HISS gives Cl_O in a-InGaZnO4 (cooling rate 270 K/ps) (at an O site originally bonded to Zn at 1.89 Å, Zn at 1.95 Å, Zn at 2.10 Å, In at 2.17 Å) (remark: a learned potential made the glass; not checked against measurements; one site in one model; includes a lasting rearrangement of the glass) a reaction energy of filling the O vacancy (negative if favourable) (from ½Cl2, charge 0 when empty and +1 when filled, Fermi level at the conduction band minimum) of -2.62 eV and a reaction energy of filling the O vacancy (negative if favourable) (from ½Cl2, charge +2 when empty and +1 when filled, Fermi level at the conduction band minimum) of -3.71 eV.